{"compound": "SiHOH adsorbed on the W (110) facet", "method": "r2SCAN+rVV10//rev-vdW-DF2", "remark": "the same calculation in rev-vdW-DF2 missed its lab check", "formation energy w.r.t. H2O(g) + SiH4(g) + H2(g) [eV]": -3.12}
{"compound": "interstitial O2 molecule in 3:1:1 amorphous In-Ga-Zn oxide (ratio In:Ga:Zn)", "system": "relative to gas-phase O2 with the Fermi level at the bottom of the conduction band, in the configuration beside a void that for defect charge 0 is triplet O2, one oxygen atom bonded to indium at 2.59 Å and the other to no metal", "method": "DFT (r2SCAN)", "remark": "a learned potential made the glass; not checked against measurements, and a related check on crystals missed; without dispersion; one site in one model", "ΔEf (charge 0) [eV]": 0.72}
{"compound": "(110)-oriented IrAl with Al(CH3CH(CH2)CH3)2Cp adsorbed on its Al/Ir-terminated surface", "method": "optB88-vdW//rev-vdW-DF2", "remark": "the same calculation in rev-vdW-DF2 missed its lab check", "ΔEf (reference: Al(CH3CH(CH2)CH3)2Cp gas) [eV]": -3.00, "formation energy, ΔE_form, using solid Al, CH4 gas and H2 gas as references [eV]": 7.66}
{"compound": "CHCHNH2 adsorbed on Al/Ni-terminated NiAl(110)", "method": "RPBE//rev-vdW-DF2", "remark": "the same calculation in rev-vdW-DF2 missed its lab check", "formation energy w.r.t. CH4(g) + NH3(g) + H2(g) [eV]": 3.50}
{"compound": "interstitial Cl in amorphous In-Ga oxide (In:Ga = 1:5)", "system": "mean over sites, Fermi level at the conduction band minimum, against ½Cl2", "method": "HSE06 (relaxed in HSE06)", "remark": "a learned potential made the glass; not checked against measurements", "ΔEf (charge -1) [eV]": -0.74}
{"compound": "V_O near the a-Hf0.5Zr0.5O2/a-SiO2 interface", "system": "5.6 Å into a-Hf0.5Zr0.5O2 from interface 1, 3 Zr neighbors, EF = E_VBM(a-Hf0.5Zr0.5O2), O2 molecule reference", "method": "HISS", "remark": "one site in one model; not converged with the cell's size; not checked against measurements", "ΔEf, charge state -1 [eV]": 11.74}
{"compound": "CH3C/TaSi2(10-12) (Si-terminated)", "method": "r2SCAN+rVV10//rev-vdW-DF2", "remark": "the same calculation in rev-vdW-DF2 missed its lab check", "formation energy (reference species: CH4(g), H2(g)) [eV]": 1.49}
{"compound": "SiH2CH2CHCH2 adsorbed on CoSi(100) exposing both Co and Si atoms", "method": "RPBE//rev-vdW-DF2", "remark": "the same calculation in rev-vdW-DF2 missed its lab check", "formation energy w.r.t. CH4(g) + SiH4(g) + H2(g) [eV]": 2.10}
{"compound": "Mo(C2H5)Cp2Cl adsorbed on Mo(110)", "method": "rev-vdW-DF2", "remark": "this method missed its lab check; some starts fell apart, so it may be short-lived", "E_f (vs. Mo(s), CH4(g), HCl(g), H2(g)) [eV]": 7.40}
{"compound": "AlFI3 adsorbed on Al/Rh-terminated RhAl(110)", "method": "r2SCAN+rVV10//rev-vdW-DF2", "remark": "the same calculation in rev-vdW-DF2 missed its lab check; an adsorbate has partly split; some starts fell apart, so it may be short-lived", "E_f (vs. Al(s), HF(g), HI(g), H2(g)) [eV]": -8.35}
{"compound": "CH3CH2CH2CH2 adsorbed on Ni/Si-terminated NiSi(111)", "method": "rev-vdW-DF2", "remark": "this method missed its lab check", "formation energy (reference species: CH4(g), H2(g)) [eV]": 1.28}
{"compound": "atomic Ir adsorbed on Ir(111) precovered with 5.8 CO per nm²", "system": "lateral cell area: 1.03 nm²", "method": "optB88-vdW//rev-vdW-DF2", "remark": "the same calculation in rev-vdW-DF2 missed its lab check on clean surfaces", "formation energy with respect to Ir(s) [eV]": 1.92, "change in adsorbate binding energy from the clean surface (positive = weakened, negative = strengthened) [eV]": 0.18}
{"compound": "Mo((CH3)3CN)(NH3) adsorbed on Mo/N-terminated β-Mo2N(001)", "method": "rev-vdW-DF2", "remark": "this method missed its lab check", "E_f (vs. Mo(s), CH4(g), NH3(g), H2(g)) [eV]": 1.85}
{"compound": "Mo(PF3)5/Mo3Si(110) (Si-terminated)", "method": "optB88-vdW//rev-vdW-DF2", "remark": "the same calculation in rev-vdW-DF2 missed its lab check; a ligand is bound by another atom than usual", "E_f (vs. Mo(s), HF(g), PH3(g), H2(g)) [eV]": -11.11}
{"compound": "chlorine substituting for oxygen in amorphous indium zinc oxide with In:Zn = 1:2", "system": "O site originally coordinated by three Zn (1.92, 1.99, 2.08 Å) and one In (2.10 Å), EF at the CBM, referenced to ½Cl2 and ½O2", "method": "HSE06 (relaxed in HSE06)", "remark": "a learned potential made the glass; not checked against measurements; one site in one model; the ion has left its site, so it's more like an interstitial near a neutral vacancy; in a larger cell the conduction band may take its electrons", "ΔEf (charge -1) [eV]": 4.30}
{"compound": "amorphous indium gallium zinc oxide (In:Ga:Zn = 3:2:1 in atomic ratio) with interstitial chlorine", "system": "at a site where it is a chloride anion at net charge -1, Cl bound to In neighbors at 2.59 and 2.86 Å, electron chemical potential at the CBM, μ_Cl = ½μ(Cl2)", "method": "DD-PBE0", "remark": "a learned potential made the glass; not checked against measurements; one site in one model; includes a lasting rearrangement of the glass", "ΔEf (charge -1) [eV]": -0.47}